Simulation summary

Within DD-r²SCAN, the aluminum vacancy in cubic AlAs (ground-state configuration in each charge state) (remark: the spin is unsure; not checked against measurements) is found to have a lowest principal value of the elastic dipole (positive if it expands the crystal) (charge -1, Fermi level at the valence band top) of -4.8 eV, a middle principal value of the elastic dipole (positive if it expands the crystal) (charge -1, Fermi level at the valence band top) of -4.7 eV and a highest principal value of the elastic dipole (positive if it expands the crystal) (charge -1, Fermi level at the valence band top) of 0.2 eV. An arsenic–fluorine defect pair (As_Si–F_O) in alpha-quartz SiO2 (P3221, no. 154) (ground-state configuration in each charge state) was studied in DD-r²SCAN (remark: the pair may not be bound; not checked against measurements), where its lowest principal value of the elastic dipole (positive if it expands the crystal) (charge +2, Fermi level at the valence band top) equals -9.6 eV, its middle principal value of the elastic dipole (positive if it expands the crystal) (charge +2, Fermi level at the valence band top) equals -2.3 eV and its highest principal value of the elastic dipole (positive if it expands the crystal) (charge +2, Fermi level at the valence band top) equals 0.8 eV. Se on N's site in beta-Si3N4 (P63/m) (in its lowest form at each charge) was studied in r2SCAN (remark: a doubtful state; not checked against measurements), where its lowest principal value of the elastic dipole (positive if it expands the crystal) (charge -1, Fermi level at the valence band top) equals 10.3 eV, its middle principal value of the elastic dipole (positive if it expands the crystal) (charge -1, Fermi level at the valence band top) equals 21.0 eV and its highest principal value of the elastic dipole (positive if it expands the crystal) (charge -1, Fermi level at the valence band top) equals 31.1 eV. A rhenium-for-cobalt substitution in ε-CoSi was studied in RPBE (remark: not checked against measurements), where its lowest principal value of the elastic dipole (positive if it expands the crystal) equals 10.4 eV, its middle principal value of the elastic dipole (positive if it expands the crystal) equals 11.3 eV and its highest principal value of the elastic dipole (positive if it expands the crystal) equals 11.3 eV. A nitrogen–oxygen defect pair (N_Si–O_i) in diamond cubic Si (Fd-3m, no. 227) (ground-state configuration in each charge state) was studied in DD-r²SCAN, where its lowest principal value of the elastic dipole (positive if it expands the crystal) (charge -1, Fermi level at the valence band top) equals -18.3 eV, its middle principal value of the elastic dipole (positive if it expands the crystal) (charge -1, Fermi level at the valence band top) equals -7.5 eV and its highest principal value of the elastic dipole (positive if it expands the crystal) (charge -1, Fermi level at the valence band top) equals 7.4 eV. Within r2SCAN, a tantalum-for-hafnium substitution in ferroelectric orthorhombic HfO2 (ground-state configuration in each charge state) (remark: the supercell may bias an open shell's anisotropy; not checked against measurements) is found to have a lowest principal value of the elastic dipole (positive if it expands the crystal) (charge -1, Fermi level at the valence band top) of -0.9 eV, a middle principal value of the elastic dipole (positive if it expands the crystal) (charge -1, Fermi level at the valence band top) of 2.8 eV and a highest principal value of the elastic dipole (positive if it expands the crystal) (charge -1, Fermi level at the valence band top) of 4.6 eV. Within HSE06, a vacancy–hydrogen defect pair (V_C–H_i) in β-SiC (ground-state configuration in each charge state) (remark: not checked against measurements) is found to have a lowest principal value of the elastic dipole (positive if it expands the crystal) (charge 0) of -12.2 eV, a middle principal value of the elastic dipole (positive if it expands the crystal) (charge 0) of 7.0 eV and a highest principal value of the elastic dipole (positive if it expands the crystal) (charge 0) of 10.6 eV. W on In's site next to a vacancy of Zn in InGaZnO4 (P2/m) (with its cations ordered, in its lowest form at each charge) was studied in HSEsol (remark: the supercell may bias an open shell's anisotropy; not checked against measurements), where its lowest principal value of the elastic dipole (positive if it expands the crystal) (charge +2, Fermi level at the valence band top) equals -10.8 eV, its middle principal value of the elastic dipole (positive if it expands the crystal) (charge +2, Fermi level at the valence band top) equals -1.2 eV and its highest principal value of the elastic dipole (positive if it expands the crystal) (charge +2, Fermi level at the valence band top) equals 7.7 eV.